## ReCoB [Pnma]
DFT-PBE results
net magnetic moment: 0.0 μB/atom

## ErF2H2Li [R3m], at 8 GPa
DFT-PBEsol results
net magnetic moment: 0.5 μB/atom